Simulation summary

| Crystal | System | Method | Remark | Result |
|---|---|---|---|---|
| otherwise hydrogen-terminated Si(001)-2×1 surface | reaction Si2Cl6(g) → Si2Cl5* + Cl* (dissociative adsorption) at the two atoms of one dimer (bare Si and bare Si), in-plane supercell area of 2.36 nm² | rev-vdW-DF2//r²SCAN+rVV10 | not checked against measurements | reactant adsorption energy (negative if bound) -0.53 eV; reaction energy ΔE_r with respect to the isolated reactants -2.64 eV |
| α-cristobalite SiO2(101) with 4.9 single silanols per nm² | reaction O-SiHCl2* + NH3 → O-SiHCl(NH2)* + HCl (co-reactant's ligand exchange; following O-H* + SiHCl3 → O-SiHCl2* + HCl; the grafted Si is bonded to one O of the surface), 1.63 nm² cell | HSE06-D3(BJ)//r²SCAN+rVV10 | not checked against measurements | adsorption energy before reaction (negative if bound) -0.72 eV; energy change on going from the separated reactants to the separated products 0.19 eV; reaction energy from separated reactants to separated products, best site found 0.06 eV; product-complex energy relative to the separated reactants (products adsorbed, not yet desorbed) -0.33 eV; desorption energy of the gaseous product 0.52 eV |
| Si0.5Ge0.5(100)-(2×1), with one H on each dimer atom | etch step (*Ge)(*GeH)(*Si)SiH + HCl(g) → (*Ge)(*GeH)(*Si)SiCl + H2(g) (HCl replacing H), reactant-state bonds at one Si centre: r(Si–H) = 1.49 Å, r(Si–Si) = 2.36 Å, r(Si–Ge) = 2.40/2.45 Å, cell area = 1.22 nm² | HSE06-D3(BJ)//r²SCAN+rVV10 | not checked against measurements; one random arrangement of the alloy | adsorption energy before reaction (negative if bound) -0.22 eV; energy change of reaction, separated reactants to products after desorption -0.83 eV; final-state energy before desorption, relative to the separated reactants -0.89 eV; product desorption energy 0.06 eV |